| crystal | symmetry | system | theory | remark | result |
|---|---|---|---|---|---|
| 4H-SiC | P63mc | P on C's site next to a vacancy of Si, on the hexagonal site of Si and the quasi-cubic site of C, net spin 0 μB at charge -1 and 1 μB at charge -2, in a metastable form at charge -2 | DD-r2SCAN + one-dimensional multiphonon theory with HSE06 coupling | the same atoms are lower as another defect; a lower electronic state was found; such values missed their lab check badly, and real capture can be far faster | direct multiphonon-emission cross section for conduction-band electron capture at 300 K, q = -1 2.8e-17 cm² |
| β-Si₃N₄(0001) with a NH₂ coverage of 6.0 nm⁻² and a NH coverage of 6.0 nm⁻² | - | etch step (*N)2SiF2 + NH3(g) → (*N)SiF2(NH2) + *NH (NH3 breaking the Si-N back bond; once the site has reacted with 1 HF; the site also has a dative bond to *NH2), 1.50 nm² surface cell | ωB97M-V//r2SCAN+rVV10 with a CCSD(T) cluster correction | r2SCAN+rVV10 missed its lab check on barriers; other bonds change too | reverse activation energy 1.79 eV |
| N on O's site in amorphous In-Ga oxide (In:Ga = 1:2) | - | at an O site originally bonded to Ga at 1.84 Å, In at 2.11 Å, In at 2.19 Å | HSE06 | a learned potential made the glass; not checked against measurements, and a related check on crystals missed; the RPA puts such levels lower in energy; one site in one model; includes a lasting rearrangement of the glass | charge-state transition level (1+/1−) under the CBM 0.90 eV |
| amorphous indium-zinc oxide (5:1 In:Zn) | - | O atom (bonded to 3 In and 1 Zn; to 2 In and 1 Zn without the defect; 3.00 Å from the defect) at interstitial H (charge -1; as a hydroxyl; nearest metals In at 2.4 Å, In at 2.7 Å, In at 2.7 Å, In at 2.7 Å and In at 2.8 Å) | r2SCAN | such values missed their lab check; a learned potential made the glass; it may ionize in a larger cell; metals trap two of the electrons, and in HSE06 such forms are almost never as stable as charge +1 | ¹⁷O quadrupolar coupling constant C_Q -3.01 MHz; η (EFG) 0.73 |
| amorphous HfO2 with 6.7 OH per nm² | - | reaction O-H* + Hf(MeCp)2Me2 → O-Hf(MeCp)2Me* + CH4 (Hf(MeCp)2Me2 = dimethylbis(methylcyclopentadienyl)hafnium) at a full inhibitor layer of aniline (bound by aniline + OH* → C6H6N* + H2O; 4.2 per nm²), 1.19 nm² cell, gas at 10 Pa | transition-state theory on optB88-vdW//r2SCAN+rVV10 | not checked against measurements; crowded by its periodic images; from a constrained structure, not a true saddle; one patch of a glass that a learned potential made; the final products' energy is unknown; with estimated vibrations | lg(r_net / s⁻¹) per site, competing pathways excluded, T = 150 °C -53.4; lg(r_net / s⁻¹) per site, competing pathways excluded, T = 250 °C -43.8; lg(r_net / s⁻¹) per site, competing pathways excluded, T = 350 °C -37.3 |
| otherwise chlorine-covered, 2×1-reconstructed (001) surface of silicon | - | reaction Ge2H6(g) → Ge2H5* + H* (dissociative adsorption) at the two atoms of one dimer (bare Si and bare Si), 2.36 nm² supercell | transition-state theory on HSE06-D3(BJ)//r2SCAN+rVV10 | r2SCAN+rVV10 missed its lab check on barriers | log10(r/s⁻¹) per free site from the gas at 1 Torr and 1000 °C 4.3; decadic logarithm of the unimolecular rate constant (s⁻¹) for reaction of the adsorbed complex at 400 °C 10.8; decadic logarithm of the unimolecular rate constant (s⁻¹) for reaction of the adsorbed complex at 600 °C 11.3; decadic logarithm of the unimolecular rate constant (s⁻¹) for reaction of the adsorbed complex at 800 °C 11.6; decadic logarithm of the unimolecular rate constant (s⁻¹) for reaction of the adsorbed complex at 1000 °C 11.8 |
| aqueous equilibrium [Y(H2O)8]³⁺ + C2H4O7P2⁴⁻ ⇌ [Y(C2H5O7P2)(OH)(H2O)6]⁻ + H2O | - | ligand, in any protonation state: 1-hydroxyethane-1,1-diphosphonate | LC-ωPBE-D3(BJ)/SMD//B3LYP-D4 with no outer waters | the same calculation in ωB97M-V/SMD missed its lab check; the method's mean absolute error on like measurements is 8.8 log units | log K for binding at 25 °C 27.6 |
| wz-GaN with Sc on 41.7% of all cation sites, added plane by plane to adjacent (0001) layers | - | fully relaxed Ga₂₈Sc₂₀N₄₈ supercell | r2SCAN+rVV10 | not checked against measurements | c-axis longitudinal acoustic velocity with piezoelectric stiffening 7.54 km/s |
| diamond-cubic Ge | Fd-3m | Al on Ge's site, with the pure elements as reservoirs | HSE06 | an unsure finite-size correction; not checked against measurements | formation energy with the Fermi level at midgap 0.02 eV; favored charge state for the Fermi level at the gap center -1 e; energy of formation for net charge -1 with the electron chemical potential at the VBM 0.40 eV |
| Si3N4 on the polar faces of Al0.25Ga0.75N | - | N atom (bonded to 2 Al at 1.89 to 1.92 Å and 2 Ga at 1.94 to 1.96 Å; 1.9 Å from the defect's centre; 1.3 Å into the Al0.25Ga0.75N from the interface at the metal face (0001) of Al0.25Ga0.75N) at an Al dangling bond (backed by three N) (charge 0; spin moment 1 μB; 0.7 Å into the Al0.25Ga0.75N from the interface at the metal face (0001) of Al0.25Ga0.75N) in a stack | HSE06 ΔSCF | atoms' shifts narrowly missed their lab check; one small model of the interface; the mean of any spin-split line | N 1s BE shift (reference: mean line position inside defect-free Al₀.₂₅Ga₀.₇₅N) -0.18 eV |
| gas-phase dissociative ionization e⁻ + MgH(OEt) → MgH + OEt⁺ (rearranged) + 2 e⁻ | - | - | PBE0-D3(BJ)//ωB97X-D3(BJ) | not checked against measurements | thermochemical threshold at 0 K 10.24 eV |
| a-SiCN:H with 21 at.% H (modeled as Si₄₆N₃₂C₂₆H₂₈) | - | reaction Si-C + NH3 → Si-NH2 + H-C of one molecule with one Si-C bond, local geometry of one 1.96 Å bond selected for an energetically low transition state: target Si linked to 1 H and 3 C, outgoing C to 4 Si with back bonds at 87°, 99° and 117° to the reacting bond | r2SCAN+rVV10 | this method missed its lab check on reaction energies; the glass is a bond-switching model; this glass's gap and easiest reactions may be those of defects | overall reaction energy from the free gas molecule and guest-free glass to the product (negative if downhill) -0.69 eV |
| bond scission of adsorbed MoO₂I₂ that gives MoO₂I* and I* on molybdenum (110) | - | - | rev-vdW-DF2 | it probably has a faster way to split | stretched Mo-I bond length in the TS geometry (bond breaking) 3.85 Å; ν_imag of the transition state (magnitude, slab frozen) 38 cm⁻¹; Q_ads^TS (Bader, net) -2.40 e; zero-point energy correction to the forward activation energy -0.02 eV |
| the reaction AlHI* → AlI* + H* on Al/Co-terminated CoAl(110) | - | - | RPBE//rev-vdW-DF2 | this method puts whole depositions too far uphill | surface reaction energy ΔE, each adsorbate in its own cell -0.16 eV |
| splitting of CCHCHCHCCCH₂CO* into co-products CH₂CCCHCHCHC* and CO* on the (211) face of rhodium | - | - | harmonic transition-state theory on RPBE//rev-vdW-DF2 | - | log10 k_fwd (s⁻¹) at 200 °C 12.5; log10 k_fwd (s⁻¹) at 300 °C 12.7; log10 k_fwd (s⁻¹) at 400 °C 12.8; log10 of the reverse reaction rate per site in s⁻¹ at unit coverages and 300 °C 1.0 |
| Ti-doped polar orthorhombic ZrO₂ (Pca2₁) with Ti on 6.25% of cation sites | - | relaxed lattice parameters and positions (zero stress), one Zr₃₀Ti₂O₆₄ SQS, no configurational averaging | LDA | not checked against measurements | average high-frequency dielectric constant ε_∞ 5.64 |
| gas-phase dissociation TaCl4(dmae)⁺ → TaCl4⁺ + dmae | - | dmae: 2-dimethylaminoethoxo | ωB97M-V//ωB97X-D3(BJ) | not checked against measurements | ΔE of dissociation at 0 K 2.79 eV |
| the gas-phase dissociation dmap → CH2NMe2 + MeCHO | - | parent molecule: 1-dimethylamino-2-propoxyl radical | PBE0-D3(BJ)//ωB97X-D3(BJ) | not checked against measurements | bond dissociation energy at 0 K 0.13 eV |
| splitting of CCH₂CH₂CCCH₂CHC* into co-products CCH₂CH₂C* and CCH₂CHC* on the (211) face of iridium | - | - | harmonic transition-state theory on r2SCAN+rVV10//rev-vdW-DF2 | the same calculation in rev-vdW-DF2 missed its lab check on barriers | log10 k_fwd (s⁻¹) at 200 °C -1.2; log10 k_fwd (s⁻¹) at 300 °C 1.3; log10 k_fwd (s⁻¹) at 400 °C 3.0; log10 of the reverse reaction rate per site in s⁻¹ at unit coverages and 300 °C -3.1 |
| the reaction NHNH* → 2 NH* on Hf/N-terminated HfN(100) | - | - | harmonic transition-state theory on rev-vdW-DF2 | this method missed its lab check on barriers; the program warned about an electronic state | log10 k_fwd (s⁻¹) at 200 °C 2.0; log10 k_fwd (s⁻¹) at 300 °C 3.9; log10 k_fwd (s⁻¹) at 400 °C 5.3; log10 of the reverse reaction rate per site in s⁻¹ at unit coverages and 300 °C -1.3; reactive sticking coefficient at 300 °C (log10) 0.0 |
| a-InGaZnO₄ at a low density of 5.24 g/cm³ | - | Ga atom (bonded to 4 O at 1.83 to 1.91 Å) (the higher in coupling of 2 such), melt-quench model no. 7, without defects | r2SCAN with semicore states | such values missed their lab check; a learned potential made the glass | ⁷¹Ga quadrupolar coupling constant C_Q 11.4 MHz |
| polar o-phase (Pca21) Hf₀.₅Zr₀.₅O₂ (001) layer between two grounded Ta (001) contacts | - | 8 cation layers thick, ordered alloy, bcc Ta strained to match the film, abrupt interfaces, single domain, polarization referenced to cubic fluorite | spin-polarized r2SCAN+rVV10 on geometries relaxed without spin | the same calculation in HSE06 missed its lab check | electron injection barrier at the electrode from which the polarization points away 1.39 eV; electron barrier height for polarization directed toward the interface 1.03 eV; p-type Schottky barrier with polarisation pointing away from the interface 3.21 eV; Schottky barrier for holes Φ_Bp (P toward the contact) 3.57 eV |
| V | Im-3m | - | r2SCAN | not checked against measurements | ρ₀ × λ, isotropic constant electron mean free path 3.52 ×10⁻¹⁶ Ω m² |
| I-covered CoSi₂(110) surface with Co/Si termination (atomic I adlayer) | - | surface cell area 1.21 nm² | rev-vdW-DF2 | - | work function for an areal density of 0.8 adsorbates per nm² 5.00 eV; mean net charge per adsorbate from Bader analysis, coverage 0.8 per nm² -0.28 e; work function for an areal density of 1.6 adsorbates per nm² 4.90 eV; mean net charge per adsorbate from Bader analysis, coverage 1.6 per nm² -0.28 e; work function for an areal density of 2.5 adsorbates per nm² 4.82 eV; mean net charge per adsorbate from Bader analysis, coverage 2.5 per nm² -0.27 e |
| gas-phase dissociative ionization e⁻ + Rh(MeCp)(C2H4) → Rh(C2H4)⁺ + MeCp + 2 e⁻ | - | - | B2GP-PLYP-D3(BJ)//ωB97X-D3(BJ) | not checked against measurements | thermochemical threshold at 0 K 10.74 eV |
| HfAl₂O₅ with an amorphous structure | - | one H2O molecule | transition-state theory on r2SCAN+rVV10 | not checked against measurements; a learned potential made the glass; may hold only below about 10^-1 Pa; for the intact gas, which may also react with the glass; may be too low, as a cell with no path isn't counted; uncertain by an order of magnitude or more; a real film may be far more permeable; in some cells the gas reacts beyond the saddle | decadic logarithm of the gas permeability coefficient in mol/(m s Pa), low-concentration limit, 25 °C, median of 2 model cells -45.1 |
| α-cristobalite SiO2(101) with 4.9 single silanols per nm² | - | Cl atom (in BClH2N; bonded to B) of the adsorbed product of the step O-BCl2* + NH3 → O-BCl(NH2)* + HCl (earlier: BCl3 binds at O-H and loses Cl as HCl), coverage 0.61 per nm² | r2SCAN ΔSCF on r2SCAN+rVV10 geometries | not checked against measurements; the product may have lower forms | Cl 2p3/2 binding energy shift relative to Cl bonded to B in gas-phase BCl₃ -1.06 eV; initial-state component of the Cl 2p3/2 binding energy shift with respect to Cl bound to B in gaseous BCl₃ -0.40 eV; final-state contribution to the Cl 2p3/2 core-level shift relative to Cl bonded to B in gas-phase BCl₃ -0.66 eV |
| amorphous 1:1:2 indium-gallium-zinc oxide | - | Zn atom (bonded to 5 O; 3.60 Å from the defect) at interstitial H (charge +1; as a hydroxyl; nearest metals Zn at 2.3 Å, Zn at 2.5 Å, Ga at 2.5 Å, In at 2.9 Å and Ga at 3.0 Å) | LAK on r2SCAN geometries | such values missed their lab check; a learned potential made the glass | QCC C_Q for Zn-67 -24.6 MHz |
| copper | Fm3̄m | relaxed [111] tensile loading at a fixed hydrostatic pressure of 4 GPa, with the pressurized crystal as the stress and strain reference | r2SCAN | not checked against measurements; approximate; only a few wavevectors were tested | Cauchy stress at the first lattice instability (elastic type) 21.3 GPa; critical engineering tensile strain ε_c for the first lattice instability 11.4 % |
| TiN | Fm-3m | step along [010] on the (100) surface, unreconstructed, one layer high, from the vicinal (301) surface with terraces 6.3 Å wide | r2SCAN+rVV10 on rescaled PBEsol geometries | this method missed its lab check | step formation energy E_step per unit cell along the step 1110 meV; step energy per unit length 262.1 meV/Å |
| O vacancy in amorphous In–Ga–Zn–O with a cation ratio In:Ga:Zn of 1:3:6 | - | realization no. 1 of the 154-atom cell | r2SCAN + transition-state theory | a learned potential made the glass; not checked against measurements | E_a(D) of the defect (q = +2, 100–400 °C) 1.48 eV; log10 of the frequency factor D_0 for diffusion in cm²/s, charge +2, 100–400 °C -0.6 |
| the reaction WO2Cl2(g) + 5 SiH2Cl2(g) → WSi2(s) + SiCl2(g) + 2 SiO(g) + 10 HCl(g) | - | - | r2SCAN+rVV10//rev-vdW-DF2 | this method missed its lab check, putting depositions too far uphill | ΔE_elec of reaction 11.11 eV; free energy of reaction, ΔG_r, at 200 °C and a partial pressure of 1 bar for each gas 6.54 eV; free energy of reaction, ΔG_r, at 300 °C and a partial pressure of 1 bar for each gas 5.65 eV; free energy of reaction, ΔG_r, at 400 °C and a partial pressure of 1 bar for each gas 4.76 eV |